Computed values

Compound  Space group  Theory  Result
SnMn3  Pm-3m, No. 221  r2SCAN  net moment 1.06 μB/atom
Zn4Sn5Bi6Te  F-43m  HSE06 with spin-orbit coupling  band gap by HSE06 with spin-orbit coupling 0.00 eV; inversion energy by HSE06 (negative if inverted) -0.33 eV
CuCeSe2  P21/c, No. 14  HSE06  calculated least direct gap 1.66 eV
CrIn2Te6  P2/m, No. 10  r²SCAN+rVV10  net moment 0.00 μB/atom
RuWO5  P-1  r²SCAN+rVV10  energy of formation -1.83 eV/atom
V2Mn3Ge  P63/mmc  r2SCAN  largest atomic moment 2.77 μB; magnetisation 0.51 T; size of the spin polarisation at Fermi level 21 %
WSe5  P1, No. 1  r²SCAN+rVV10  energy of formation -0.27 eV/atom
Zn2WO4  C2221  r²SCAN+U  volume 11.2 Å³/atom
SnSrGe  P-3m1, No. 164  r²SCAN+rVV10  energy of formation -0.60 eV/atom
VY2Te5  C2/m, No. 12  r²SCAN+rVV10  largest atomic moment 2.52 μB; magnetisation 0.00 T; lead of parallel spins over the best other order -31 meV per magnetic atom
MoBa3OSe4  Pnma, No. 62  r2SCAN  energy of formation -1.92 eV/atom
Pd3CoSr4  Amm2, No. 38  r2SCAN  bulk modulus 38 GPa